First-principles data

Task: estimate the SevenNet-0 (machine-learned potential) result for trigonal MgAu₂ZnAl (P3m1, no. 156).
Answer: volume per atom 18.8 Å³ per atom

Task: estimate the r2SCAN result for monoclinic KTlAg₄Nb₂S₈ (Pm, no. 6) (remark: doubtful: it relaxed to a cell whose proportions differ from the given one's by over 8%).
Answer: volume per atom 28.2 Å³ per atom